crystal, symmetry, system, method, remark, result
Cd₆S₂SeTe₃, Cm, "(001) biaxial strain, ε = +2%", TASK, -, computed band gap 1.96 eV
trigonal lithium metaniobate, -, -, vdW-DF-cx, doubtful: it includes the strain energy of another functional's geometry, energy relative to the C2/m structure -60.85 meV/atom